Q: What does DFT (PBEsol) give for the band of the O-H stretch of OH bonded to Si (2 modes per cell) at the reacting site after the step Hf-O-H* + HfCl4 → Hf-O-HfCl3* + HCl (earlier: HfCl4 binds at O-H and loses Cl as HCl, then H2O replaces the grafted group's Cl with OH, releasing HCl (three times)) on (101)-oriented alpha-cristobalite SiO2 with 4.9 Q3 Si-OH surface sites per nm² (in-plane cell area of 1.6 nm²) (remark: such values missed their lab check in r2SCAN+rVV10; the product may have lower forms)?
A: The ω_harm (intensity-weighted mean) is 3636 cm-1.

Task: estimate the PBEsol at r2SCAN's lattice result for Sn_Zn-Si_Zn in zinc oxide (charge +2, Cs symmetry, local vibrational mode: the 3rd highest of 6) (remark: its lab check passed, but had no case like this).
Answer: harmonic vibrational frequency 794 cm-1

Task: estimate the DFT (r2SCAN) result for interstitial N in wurtzite AlN (space group P63mc) (charge 0, Cs symmetry, local vibrational mode: the only one, mainly a stretch of N-N).
Answer: harmonic vibrational frequency 1240 cm-1, ν̃_harm (¹⁴N → ¹⁵N at the defect's N) 1222 cm-1 and harmonic LVM frequency (¹⁵N instead of ¹⁴N on one atom 1.38 Å away from the defect nitrogen) 1218 cm-1

Q: What does DFT (PBEsol) give for the band of the C-H stretch of CH3 bonded to N (the 3rd highest in wavenumber of 3 such; one mode per cell) at the reacting site after the step SiMe3* → SiMe2* + Me* (earlier: SiMe3(NMe2) dissociates at its bond to NMe2) on pristine Ru(0001) slab (in-plane cell area of 1.0 nm²) (remark: such values missed their lab check in r2SCAN+rVV10; the product may have lower forms)?
A: The harmonic frequency is 2624 cm-1.

Task: estimate the r2SCAN+rVV10 result for the band of the Si-B stretch of BH2 bonded to Si (one mode per cell) at the reacting site after the step BH3(g) → BH2* + H* (at the two atoms of one dimer (bare Si and bare Si)) on clean, 2×1-reconstructed (001) face of silicon (in-plane cell area of 2.4 nm²) (remark: the product may have lower forms).
Answer: harmonic frequency 696 cm-1 and harmonic band position after H → D exchange 641 cm-1

Q: What does HSE06-D3(BJ) give for the band of the O-H stretch of hydrogen-bonded OH bonded to Si (3 modes per cell) at the reacting site before the step O-H* + HfCl4 → O-HfCl3* + HCl on β-Si3N4(0001) with OH and NH coverages of 6.0 and 6.0 nm⁻² (in-plane cell area of 1.5 nm²) (remark: such values missed their lab check in r2SCAN+rVV10)?
A: The ω_harm (intensity-weighted mean) is 3671 cm-1.

Q: What does DFT (PBEsol) give for the band of the O-H stretch of hydrogen-bonded OH bonded to two Hf (one mode per cell) at the reacting site before the step O-H* + Ru(EtCp)(dmpd) → O-Ru(EtCp)* + Hdmpd (dmpd = 2,4-dimethylpentadienyl) on hydroxylated (-111)-oriented monoclinic HfO2 surface with 2.3 × 10¹⁴ terminal and 2.3 × 10¹⁴ bridging OH per cm² (in-plane cell area of 1.3 nm²) (remark: such values missed their lab check in r2SCAN+rVV10)?
A: The harmonic frequency is 2688 cm-1.

Task: estimate the DFT (r2SCAN) result for H_i-W_Hf in HZO (space group Pc) (polar orthorhombic phase, Hf and Zr in alternate (001) planes, charge +1, C1 symmetry, local vibrational mode: the highest of 3, mainly a stretch of O-H).
Answer: harmonic vibrational frequency 3562 cm-1, harmonic LVM frequency ω after D-for-H substitution at the defect 2591 cm-1 and harmonic wavenumber after ¹⁶O → ¹⁸O isotopic substitution of one oxygen atom 0.97 Å from the defect's hydrogen 3551 cm-1